DD-r²SCANH gives Li3NbO4 in #121 (keeping the Li3VO4 lattice) a theoretical direct band gap of 8.588 eV. CHGNet 0.3.0 (machine-learned potential) gives Nd2Rh2Al in Immm (at 5 GPa) a V/N of 20.5 Å³ per atom. HSE06+D3 predicts that TeAsCl in P3m1 has a V/N of 26.8 Å³ per atom. PBEsol gives Cs2TiClBr5 in I4mm a V/N of 32.7 Å³ per atom. PBEsol+D3(BJ) gives RbCuGeF6 in #149 a V/N of 16.4 Å³ per atom. r²SCAN+rVV10 predicts that Sc2NiIn8 in P4/mmm has an E_form of -0.37 eV per atom. r2SCAN predicts that Co2Rh3Al3 in #123 has a frequency of the lowest Γ-point optical mode (negative values denote imaginary frequencies) of 102.4 cm^-1. OFR2 gives SnPb3 in #59 a density of states within about 0.2 eV of the Fermi energy of 0.239 states/eV per atom. optB86b-vdW gives InBSb2 in #160 (remark: doubtful: it includes the strain energy of another functional's geometry) an E_form of 0.45 eV per atom. rev-vdW-DF2 gives HfSnPtTe6 in #156 an E_form of -0.42 eV per atom. HSE06 predicts that Ga2Mg5Bi in I4/mmm (+1.6% biaxial strain in the (001) plane) has a density of states within about 0.2 eV of the Fermi energy of 0.398 states/eV per atom. PBEsol+D3(BJ) gives Ga2Al2NAs3 in #115 (+1.5% isotropic strain within the (001) plane) a theoretical VBM–CBM gap of 0.50 eV. HSE06+D3 gives C12H7NO3 in #2 (pressurized to 1 GPa) a theoretical direct band gap of 2.948 eV. HSE12s predicts that MgAg2MoSe4 in #82 (remark: not the ground state) has a hole eff. mass (directional harmonic avg.) of 1.161 mₑ, a modulus of rigidity (Hill average) of 13.12 GPa, a VRH Young's modulus of 36.08 GPa, an elastic stiffness coefficient c11 of 61.28 GPa, an elastic stiffness coefficient c12 of 41.51 GPa and an elastic stiffness coefficient c13 of 42.87 GPa. PBEsol predicts that CaGa4O7 in #15 (under uniaxial strain of +1% in the [010] direction) has a ΔE vs. the undeformed cell of 0.452 meV per atom and a longitudinal stress in uniaxial tension (+) or compression (−) of 1.202 GPa. r2SCAN predicts that Ca3AlNSb2 in #71 has a V/N of 23.1 Å³ per atom. PBEsol+D3(BJ) predicts that CsNa2SbSe4 in #121 (remark: doubtful: it includes the strain energy of another functional's geometry) has an E_form of -0.74 eV per atom. PET-OMAD-S (machine-learned potential) predicts that Hg2Cd2S2TeSe in #1 has a vt (polycrystal) of 1.459 km/s and a Debye temperature from elastic constants of 161.2 K. PBE0 gives CsMnCl3 in #221 a maximum site-projected spin moment of 4.530 Bohr magnetons. HSE06 predicts that Ti3Au3Zn3Al2Ga in P-1 (P-1 order with 44% unlike pairs) (remark: doubtful: it includes the strain energy of another functional's geometry) has an E_form of -0.37 eV per atom. r2SCAN predicts that SnHg2Zn3S6 in #5 (remark: doubtful: it includes the strain energy of another functional's geometry) has an E_form of -0.44 eV per atom. PBEsol predicts that Cr2Mn4Al3 in #164 has an E_form of -0.18 eV per atom. r2SCAN gives SnC2Si13 in #111 a bulk elastic modulus of 106 GPa. mTASK predicts that GaB2As2Sb in #44 (+0.5% isotropic strain within the (100) plane) has a theoretical VBM–CBM gap of 0.00 eV.